At the r2SCAN meta-GGA level, rhombohedral CaTaN2 (space group R-3m, rhombohedral) shows a density of 8.59 g/cm³ and a states at Fermi level of 0.313 per eV per atom.

According to r2SCAN meta-GGA, orthorhombic LiNiH3 (space group Cmcm, orthorhombic) has a density of 3.40 g/cm³, an energy above competing phases of 77 meV/atom, a cohesive energy of 2.86 eV/atom and a states at Fermi level of 0.10 per eV per atom.

According to r2SCAN meta-GGA, cubic OsBe (space group Pm-3m, cubic) has a density of 15.29 g/cm³, a cohesive energy of 5.97 eV/atom and a states at Fermi level of 0.71 per eV per atom.

According to r2SCAN meta-GGA, monoclinic Sn2O(SO4) (space group C2/m, monoclinic) has a density of 4.93 g/cm³ and a cohesive energy of 4.37 eV/atom. In the lab, Sn2O(SO4) (P-421c) shows a density of 4.35 g/cm³ (calculated from X-ray cell).